crystal & symmetry & system & theory & computed band gap E$_{g}$ [eV] \\
\hline
SnSi$_{4}$O$_{9}$ & C2 & at 4.5 GPa & hybrid DFT (HSE06) & 4.4 \\